We ran ωB97M-V//r2SCAN+rVV10 on the reaction Hf* + ZrCl4(g) → [1 Zr in Hf's place]* + HfCl4(g) at a top Hf atom (originally bonded to 5 O) on adsorbate-free amorphous HfO₂ (1.19 nm² cell) (remark: not checked against measurements; one patch of a glass that a learned potential made) and found that its reaction energy of the conversion is -0.04 eV.